| Formula | Symmetry | Functional | Formation energy per atom [eV atom⁻¹] |
|---|---|---|---|
| CuNiZrTe2 | P3m1 | r²SCAN+rVV10 | -0.5 |
| Sc3V11C12 | R-3 | r2SCAN | -0.6 |